CdTlClF₂ in P4mm, no. 99 was studied in r2SCAN+rVV10, where its net spin moment equals 0.0 Bohr magnetons per atom.

Within r2SCAN meta-GGA, La₅Ca₄Ge₁₀ in Cmmm, no. 65 is found to have a net spin moment of 0.0 Bohr magnetons per atom.

Within r2SCAN meta-GGA, Ti2Ru4SnGe in P4/mmm is found to have a net spin moment of 0.0 Bohr magnetons per atom.

Within r2SCAN meta-GGA, Cd₂ThSiP₄ in I4̄2m, no. 121 is found to have a net spin moment of 0.0 Bohr magnetons per atom.

AlOsFeTa in F4̄3m, no. 216 was studied in r2SCAN meta-GGA, where its net spin moment equals 0.0 Bohr magnetons per atom.

Hf₆TaIn₃C₆Bi₂ in P3̄m1, no. 164 was studied in r2SCAN+rVV10, where its net spin moment equals 0.0 Bohr magnetons per atom.

SnSrN₂ in R3̄m, no. 166 was studied in r2SCAN+rVV10, where its net spin moment equals 0.0 Bohr magnetons per atom.

AgBa in Cmcm, no. 63 was studied in r2SCAN+rVV10, where its net spin moment equals 0.0 Bohr magnetons per atom.

Within r2SCAN meta-GGA, RbTlSn2O3 in P213 is found to have a net spin moment of 0.0 Bohr magnetons per atom.

Sn₄Y₁₈Rb₃Se₁₇ in C2/m, no. 12 was studied in r2SCAN meta-GGA, where its net spin moment equals 0.0 Bohr magnetons per atom.

Within r2SCAN+rVV10, NaCl-type BiSc is found to have a net spin moment of 0.0 Bohr magnetons per atom.

Within r2SCAN+U, Ti₁₆Fe₁₂Ca₃LiO₄₈ in Fmm2, no. 42 (remark: the magnetic order is undecided) is found to have a net spin moment of 0.3 Bohr magnetons per atom.